Calculated properties

| compound | space group | case | functional | remark | result |
|---|---|---|---|---|---|
| In2AlS4 | I-4 | on the lattice of In2AlSe4 | MS-B86bl | - | DOS within ~0.2 eV of E_F 0.386 states/eV per atom |
| WTe2 | Cmce | on the lattice of MnTe2 | rev-vdW-DF2 | - | DOS within ~0.2 eV of E_F 0.368 states/eV per atom |
| InAgO | Cmme | - | r2SCAN+rVV10 | - | DOS within ~0.2 eV of E_F 0.102 states/eV per atom |
| Sn2SSe3 | P3m1 | - | r2SCAN+D3(BJ) | - | DOS within ~0.2 eV of E_F 0.343 states/eV per atom |
| Co6CuAg | Pmm2 | at 7.5 GPa | HSE06 hybrid DFT | doubtful: the cells may be in different spin or electronic states, so their differences needn't come from the stated change | DOS within ~0.2 eV of E_F 0.282 states/eV per atom; near-E_F spin polarization -23.36 %; maximum local spin moment 2.147 μ_B |
| Mg3Zr4Al | P4/mmm | - | AM05 | - | DOS within ~0.2 eV of E_F 0.777 states/eV per atom |
| Al5SiS4 | I4/m | at 12 GPa | r2SCAN meta-GGA | - | DOS within ~0.2 eV of E_F 0.242 states/eV per atom |
| NbP2 | P6/mmm | - | DFT-LDA | - | DOS within ~0.2 eV of E_F 0.699 states/eV per atom; mean magnitude of the group velocity on the Fermi surface 6.116 10⁵ m/s |
| Fr2PdF5 | P4/mmm | +0.5% biaxial strain in the (001) plane | r2SCAN meta-GGA | - | DOS within ~0.2 eV of E_F 0.073 states/eV per atom; energy difference ΔE with respect to the unstrained lattice -0.124 meV atom⁻¹; average in-plane normal stress (+ tensile, − compressive) 0.182 GPa |
| Ni3In | P63/mmc | at 12 GPa | BEEF-vdW | - | DOS within ~0.2 eV of E_F 1.078 states/eV per atom; near-E_F spin polarization -38.81 %; maximum local spin moment 0.157 μ_B |
| W8Re | I4/mmm | - | r2SCAN meta-GGA | - | DOS within ~0.2 eV of E_F 0.547 states/eV per atom; isotropic shear modulus μ (Hill approximation) 165.9 GPa; E_VRH 425.8 GPa; c11 556.8 GPa; c12 217.0 GPa; c13 212.2 GPa |
| MoPt3 | R-3m | - | HISS | - | DOS within ~0.2 eV of E_F 0.542 states/eV per atom; mean magnitude of the group velocity on the Fermi surface 7.620 10⁵ m/s; isotropic shear modulus μ (Hill approximation) 73.51 GPa; E_VRH 203.4 GPa; c11 423.8 GPa; c12 313.9 GPa |